r2SCAN gives VN [No. 139] a total magnetic moment per atom of 0.00 μB per atom.

isotropic Eliashberg theory in r2SCAN gives NbBe2C2 [No. 164] (spin-orbit: if heavy) a T_c from the isotropic Eliashberg equations using r2SCAN with any SOC correction applied of 5.6 K.

r2SCAN+rVV10 predicts that Zn2Sn2Sb3P [No. 5] has a bulk modulus B_0 of 55 GPa.

Boltzmann equation in r2SCAN+U predicts that Na3AgCu4O8 [No. 10] has a κ_L,max/κ_L,min (r2SCAN+U, 300 K) of 5.2, a lattice thermal conductivity along the least conductive direction at 300 K (r2SCAN+U) of 2.97 W/(m K), a mean fractional phonon linewidth ⟨Γ/ω⟩ at T = 300 K from r²SCAN+U of 2.4 % and a Tr(κ_ph)/3 at 300 K from the phonon Boltzmann equation at the r2SCAN+U level of 7.78 W/(m K).